DFT results

Crystal	Symmetry	System	Functional	Remark	Result
monoclinic Nb6C2ON3	Cm, no. 8	-1.2% biaxial strain in the (001) plane	DFT (r2SCAN)	-	distance from carbon to the furthest atom in its first coordination sphere 2.185 Å; ε_zz (z normal to the (001) plane) 0.883 %
tetragonal Cs2HgSiSe4	I-42m, no. 121	-	DFT (PBEsol)	-	directionally averaged hole effective mass (harmonic mean) 0.684 mₑ; Voigt–Reuss–Hill shear modulus 8.52 GPa; VRH Young's modulus 22.58 GPa; C11 35.04 GPa; C12 12.39 GPa
hexagonal CsZnP (cesium zinc phosphide)	P6_3/mmc, no. 194	-	PET-OMat-S+D3(BJ) (machine-learned potential)	-	C44 12.06 GPa; Poisson's ratio (Voigt–Reuss–Hill average) 0.256; polycrystalline longitudinal sound velocity 3.815 km/s; aggregate shear-wave velocity V_S 2.186 km/s; θ_D from elastic constants 238.2 K
orthorhombic TiMoGe2Si2	Amm2, no. 38	-	PBEsol+DMFT	-	maximum long-time d-shell magnetic moment in the paramagnetic phase 0.141 μB; largest instantaneous d-shell magnetic moment 1.732 μB; quasiparticle mass enhancement 1.101
wurtzite-stannite MgCu2SiSe4	-	-	DFT (r2SCAN)	-	static ε_r 9.0
hexagonal CsBrF2	P6_3/mmc, no. 194	-	BLYP	doubtful: it relaxed to a cell whose proportions differ from the given one's by over 8%	C13 10.24 GPa; C33 17.94 GPa; C44 0.61 GPa; Poisson's ratio (Voigt–Reuss–Hill average) 0.434; polycrystalline longitudinal sound velocity 2.181 km/s; aggregate shear-wave velocity V_S 0.743 km/s
monoclinic TaTi2CN2	Cm, no. 8	-	DFT-LDA	doubtful: it includes the strain energy of another functional's geometry	formation energy per atom -1.23 eV/atom
tetragonal YTiAl intermetallic	P4/nmm, no. 129	-	DFT (r2SCAN)	-	ρ 3.984 g/cm3; average nearest-neighbor distance 2.883 Å; unit cell dimension a 4.167 Å; length of lattice vector c 7.862 Å; average nearest-neighbor distance at the 8-coordinate Ti site 2.872 Å
cubic MgNi3S4 (magnesium nickel sulfide)	P-43m, no. 215	-	DFT (PBEsol)	-	V/N 16.4 Å³/atom
trigonal ordered Si0.5Ge0.5	P3m1, no. 156	at 1.5 GPa	hybrid DFT (HSE06)	-	V/N 21.0 Å³/atom
tetragonal ordered Ga0.4Al0.6P	I-4m2, no. 119	at 3 GPa	DFT-LDA	without LO-TO splitting	ω_max(Γ) 491 cm^-1
rhombohedral ordered Ga0.25Al0.75N	R-3m, no. 166	-0.75% uniaxial strain along [1-100]	DFT (r2SCAN)	-	V/N 8.5 Å³/atom